Calculated properties

When cubic barium gold arsenide (Ba2AuAs) (Fm-3m) is calculated with AFQMC, the cohesive energy is 3.617 eV per atom.
We ran AFQMC on monoclinic Ba2 I2 S1 (C2/m) and found that its cohesive energy is 4.068 eV per atom.
We ran AFQMC on zincblende aluminum antimonide and found that its cohesive energy is 3.483 eV per atom. When AlSb (F-43m) is measured, the cohesive energy is 165 kcal/mol (zincblende).
When trigonal barium nitride hydride (Ba2NH) (P-3m1) is calculated with AFQMC, the cohesive energy is 3.382 eV per atom.
When CdGaAsS (R3m) is calculated with AFQMC, the cohesive energy is 3.130 eV per atom.
We ran AFQMC on monoclinic gold aluminum sulfide (AuAlS2) (C2/m) and found that its cohesive energy is 4.180 eV per atom.
When B1 strontium oxide is calculated with AFQMC, the cohesive energy is 5.220 eV per atom. Experimentally, SrO (Fm-3m) has a cohesive energy of 5.2008 eV per atom (cubic, 0 K).
When trigonal sulfur (S) (P3221) is calculated with AFQMC, the cohesive energy is 2.961 eV per atom. Measurements on S (Fddd) find a cohesive energy of 279 kJ/mol, or 2.89 eV per atom (atomization enthalpy at 298 K).